DFT results

amorphous SiO2 with a surface OH density of 4.1 nm⁻², etch step (*O)3SiF + ClF3(g) → (*O)2SiF2 + *OClF2 (ClF3 breaking the Si-O back bond), reacting Si: initial d(Si-F) = 1.59 Å, d(Si-O) = 1.60, 1.61, 1.63 Å, 1.63 Å bond broken, 1.45 nm² supercell
functional: HSE06-D3(BJ)//r2SCAN+rVV10
remark: r2SCAN+rVV10 missed its lab check on barriers; a lower path may exist; one patch of a glass that a learned potential made; one site of one small amorphous model; the reference surface relaxed to a lower form; the surface is metastable, as it has a lower form
energy barrier from the adsorbed reactants to the transition state: 1.01 eV
energy of the transition state with respect to the infinitely separated reactants: 0.44 eV
energy barrier for the reverse reaction: 1.64 eV
Ea,overall (largest value of later-state energy minus earlier-state energy): 1.01 eV

gas-phase reaction RuCl → Ru + Cl
functional: PBE0-D3(BJ)
remark: not checked against measurements; spin-orbit coupling is treated only roughly
bond dissociation enthalpy at 298 K: 346.4 kJ/mol
molar reaction entropy Δ_rS_m at 298 K and 1 bar: 101 J/(mol K)

amorphous multicomponent oxide with In, Ga and Zn cations in a mole ratio of 1:2:1, O atom (bonded to 3 Ga; 3.35 Å from the defect) at interstitial H (charge -1; as a hydroxyl; nearest metals Zn at 2.3 Å, Ga at 2.4 Å, Zn at 2.9 Å, In at 2.9 Å and Ga at 3.0 Å)
functional: r2SCAN
remark: such values missed their lab check; a learned potential made the glass; metals trap two of the electrons, and in HSE06 such forms are almost never as stable as charge +1; includes a lasting rearrangement of the glass
¹⁷O quadrupole coupling constant (C_Q): 5.15 MHz
asymmetry parameter η of the electric field gradient tensor: 0.45

single Pb atom on freestanding pristine monolayer 1H-MoS2, where the adatom comes to rest
functional: r2SCAN+rVV10
remark: this method missed its lab check
distance from the sheet's mid-plane: 4.18 Å